Calculations on interstitial Al in CrN2 (space group P6_3/mmc, hexagonal) with r²SCAN (remark: may include the filling of a band) yield an intercalation voltage for one added Al atom of -1.82 V.

With r²SCAN, we obtain for interstitial Al in ZnZr8N4 (space group I4/m, tetragonal) (remark: with one Zn atom pushed out of its site) an intercalation voltage for one added Al atom of -0.11 V and a relaxation volume of one Al interstitial of 19.3 Å^3.

With r²SCAN, we obtain for interstitial Al in Mg2Cd3In6 (space group P-1) an intercalation voltage for one added Al atom of -0.25 V, a relaxation volume of one Al interstitial of 34.6 Å^3 and a net cell magnetic moment change ΔM for one added Al atom of 0.00 μB.

With r²SCAN, we obtain for interstitial Al in MgSnN2 (space group Pna2_1, orthorhombic) (remark: may include the filling of a band) an intercalation voltage for one added Al atom of -1.02 V.

With r²SCAN, we obtain for interstitial Al in Sr2Fe2OSe2F2 (space group I4/mmm, tetragonal) an intercalation voltage for one added Al atom of -0.55 V, a relaxation volume of one Al interstitial of 28.7 Å^3 and a net cell magnetic moment change ΔM for one added Al atom of 1 μB.

With r²SCAN, we obtain for interstitial Al in Ni2N (space group P4/mmm, tetragonal) (remark: with one Ni atom pushed out of its site) an intercalation voltage for one added Al atom of -0.20 V and a relaxation volume of one Al interstitial of 9.8 Å^3.

Calculations on interstitial Al in Na2SrMnV2O8 (space group P2_1/c, monoclinic) with r2SCAN+U yield an intercalation voltage for one added Al atom of 0.11 V, a relaxation volume of one Al interstitial of 12.5 Å^3 and a net cell magnetic moment change ΔM for one added Al atom of 1 μB.

With r²SCAN, we obtain for interstitial Al in Sc2(CN2)3 (space group R-3c) (remark: with one Sc atom pushed out of its site, may include the filling of a band) an intercalation voltage for one added Al atom of -0.52 V.

With r²SCAN, we obtain for interstitial Al in MgGa2GeN4 (space group I-42m, tetragonal) (remark: with one Ge atom pushed out of its site) an intercalation voltage for one added Al atom of -1.74 V and a relaxation volume of one Al interstitial of 22.4 Å^3.

With r2SCAN+rVV10, we obtain for interstitial Al in Hg2CdTe3 (space group Cc, monoclinic) an intercalation voltage for one added Al atom of -0.37 V, a relaxation volume of one Al interstitial of 31.3 Å^3 and a net cell magnetic moment change ΔM for one added Al atom of 0.00 μB.

With r²SCAN, we obtain for interstitial Al in PtB (space group R-3m, rhombohedral) an intercalation voltage for one added Al atom of -0.01 V, a relaxation volume of one Al interstitial of 21.7 Å^3 and a net cell magnetic moment change ΔM for one added Al atom of 0.00 μB.